Calculations on RhSr$_{4}$Zn$_{3}$ (Pmm2, No. 25) with DFT (r2SCAN) yield a formation enthalpy of -0.26 eV/atom.
With DFT (r2SCAN), we obtain for SrFeIO6 (P312) a formation enthalpy of -1.48 eV/atom.
Calculations on YRhPdGe2 (P4/nmm) with DFT (r2SCAN) yield a formation enthalpy of -0.87 eV/atom.
Calculations on K$_{3}$NpTe$_{6}$Ti$_{2}$ (C2/m, No. 12) with r2SCAN+rVV10 yield a formation enthalpy of -1.15 eV/atom.
Calculations on CoGa$_{2}$NiY (I$\bar{4}$m2, No. 119) with DFT (r2SCAN) yield a formation enthalpy of -0.49 eV/atom.
Calculations on Fe7Ir (Im-3m) with DFT (r2SCAN) yield a formation enthalpy of -0.10 eV/atom.
With DFT (r2SCAN), we obtain for BaCa$_{2}$CuLa (P4/mmm, No. 123) a formation enthalpy of 0.03 eV/atom.
Calculations on CsCo2PuBr8 (R-3) with r2SCAN+U+rVV10 yield a formation enthalpy of -1.29 eV/atom.
Calculations on Br$_{6}$Cs$_{2}$HgMn (Fm$\bar{3}$m, No. 225) with r2SCAN+U+rVV10 yield a formation enthalpy of -1.39 eV/atom.
Calculations on Y2IrPtC (P4/mmm) with DFT (r2SCAN) yield a formation enthalpy of -0.85 eV/atom.
Calculations on Au$_{2}$La (I4$_{1}$/amd, No. 141) with DFT (r2SCAN) yield a formation enthalpy of -0.84 eV/atom.
With r2SCAN+U+rVV10, we obtain for Br$_{8}$MgMn$_{3}$ (R$\bar{3}$m, No. 166) a formation enthalpy of -1.37 eV/atom.
Calculations on Fe3Ga2 (R-3m) with DFT (r2SCAN) yield a formation enthalpy of -0.06 eV/atom.
Calculations on Ga$_{8}$Rh$_{3}$Sc$_{3}$ (Immm, No. 71) with DFT (r2SCAN) yield a formation enthalpy of -0.69 eV/atom.
Calculations on AgCs$_{2}$F$_{3}$ (C2/c, No. 15) with DFT (r2SCAN) yield a formation enthalpy of -2.26 eV/atom.
With DFT (r2SCAN), we obtain for AgBa$_{3}$O$_{8}$Si$_{2}$ (C2/m, No. 12) a formation enthalpy of -2.75 eV/atom.